First-principles data

According to r²SCAN+rVV10, BiSc2O5 [Amm2] (no spin) has a theoretical density of 5.45 g/cm^3 and an atomization energy per atom of 5.94 eV per atom.
According to DFT (r2SCAN), intermetallic Sc$_4$MnRuIn$_2$ [P4/mmm, tetragonal] has a shear modulus of 36 GPa and an E-modulus of 95 GPa.
At the DFT (r2SCAN) level, aluminum molybdenum oxide (AlMoO$_3$) [R-3, rhombohedral] shows a shear modulus of 116 GPa and an E-modulus of 299 GPa.
At the DFT (r2SCAN) level, Sc$_2$FeNi$_4$AlB$_2$ [P4/mbm, tetragonal] shows a cell volume per atom of 11.4 Å³ per atom.
According to hybrid DFT (HSE06), ordered Mg$_{0.5}$Zn$_{0.5}$Se [R3m, rhombohedral] has a cell volume per atom of 24.8 Å³ per atom.
According to AFQMC on cohesion (against r²SCAN), Be2SiON2 [Cmc21] has a change in cohesive energy on going from DFT to auxiliary-field QMC of -0.04 eV per atom.
According to diffusion Monte Carlo on cohesion (with LDA's fixed nodes, against r²SCAN), phosphorus(III) iodide (PI$_3$) [P6$_3$, hexagonal] has a diffusion Monte Carlo correction to the cohesive energy of -0.04 eV per atom.
At the DFT (r2SCAN) level, Sr$_5$GeAs$_2$ [Pnma, orthorhombic] shows a theoretical density of 4.03 g/cm^3, an energy above the convex hull of competing phases of 9 meV/atom and an atomization energy per atom of 3.40 eV per atom.
According to PBEsol+DMFT at 600 K with a fixed double counting, intermetallic Pt$_2$NiIn [I4/mmm, tetragonal] has a share of the density of states projected onto magnetic ions at the poorer gap edge in dynamical mean-field theory (0 if there is no gap or a wide band sets it) of 0.00 %.
At the DFT (r2SCAN) level, Ti3BO [Cmcm] shows a shear modulus of 128 GPa and an E-modulus of 318 GPa.
At the DFT (r2SCAN) level, strontium nickel fluoride (SrNiF$_6$) [P4$_2$/mcm, tetragonal] shows a formation energy per atom of -2.69 eV per atom.
At the hybrid DFT (HSE06) level, magnesium vanadium oxide (Mg$_2$V$_3$O$_8$) [P6$_3$mc, hexagonal] (remark: the magnetic order is undecided) shows a net magnetization of 0.23 μ_B/atom.